Calculated properties

In(acac)3 adsorbed on bare bixbyite In2O3(111), coverage 0.56 per nm², intact | r2SCAN+rVV10 (remark: partly dissociated, with a bond stretched by over 18%) | shortest bond from adsorbate O to surface In: 2.27 Å | shortest bond from adsorbate In to surface O: 2.12 Å | largest change in In-O bond length on adsorption: 1.422 Å | largest change in C-O bond length on adsorption: 0.039 Å | largest change in C-C bond length on adsorption: -0.026 Å